First-principles data

When Ba2HI2Cl [P-4m2] is calculated with r2SCAN+rVV10, the per-atom electron population of the occupied Ba(5p) states is 6.0, the occupied Ba 5p band center relative to the valence band maximum is -12.16 eV, the per-atom electron population of the occupied H(1s) states is 1.7, the occupied H 1s band center relative to the valence band maximum is -0.22 eV, the per-atom electron population of the occupied I(5p) states is 5.7 and the occupied I 5p band center relative to the valence band maximum is -1.67 eV.